{"formula": "AuCs5SOSe", "sg": "No. 99", "xc": "r2SCAN+D4", "remark": "doubtful: the cell and its end members may not have kept one structure", "mixing enthalpy with respect to P4/mmm Cs5AuO2Se and P4/mmm Cs5AuS2Se [meV/atom]": -6.212}